Compound	Case	Functional	Remark	Electronic density of states near the Fermi level (within about 0.4 eV) [states/eV per atom]
C15 V2Hf	Sc_Hf center, 1 out of 8	DFT (PBEsol)	doubtful	1.804